Simulation summary

When a palladium atom occupying a magnesium lattice site in MgO (charge +1, spin 1/2, about D4h symmetry, nucleus: Mg with 6 O at 2.07 to 2.20 Å, 4.24 Å from the atom with the most spin, mean of 4 alike) is calculated with HSE06, the C_Q(²⁵Mg) is 4.58 MHz, the quadrupolar asymmetry parameter η_Q is 0.05 and the atomic spin population (Voronoi partitioning) is 0.002 electrons.

We ran r²SCAN on HSE06 geometries on a carbon atom occupying an oxygen lattice site next to a magnesium atom occupying a gallium lattice site in beta-Ga2O3 (charge 0, spin 1/2, on the O site with 3 Ga at a mean 1.91 Å and the Ga site with 6 O at a mean 2.00 Å, about C1 symmetry, nucleus: Mg with 5 O at 1.98 to 2.10 Å, part of the defect, 2.74 Å from the atom with the most spin) and found that its C_Q(²⁵Mg) is 13.4 MHz and its atomic spin population (Voronoi partitioning) is 0.029 electrons.

We ran r²SCAN on HSE06 geometries on a magnesium atom occupying a silicon lattice site next to a titanium atom occupying a silicon lattice site in 4H-SiC (4H polytype, charge -1, spin 1/2, on the quasi-cubic site of Si and the quasi-cubic site of Si, about C1 symmetry, nucleus: Mg with 4 C at 2.07 to 2.18 Å, part of the defect, 2.18 Å from the atom with the most spin) and found that its C_Q(²⁵Mg) is 14.6 MHz and its atomic spin population (Voronoi partitioning) is 0.050 electrons.

When Mg on In's site next to Si on In's site in bixbyite In2O3 (Ia-3) (charge +1, spin 1/2, on the In site with 6 O at a mean 2.18 Å and the In site with 6 O at a mean 2.19 Å, about C1 symmetry, nucleus: Mg with 5 O at 2.06 to 2.15 Å, part of the defect, 2.13 Å from the atom with the most spin) is calculated with HSE06 (remark: a lower, rearranged state exists), the C_Q(²⁵Mg) is 8.00 MHz, the quadrupolar asymmetry parameter η_Q is 0.59, the atomic spin population (Voronoi partitioning) is -0.004 electrons, the s-orbital spin population in the atom's PAW sphere is -0.001 electrons and the PAW-sphere p spin population of the atom is -0.001 electrons.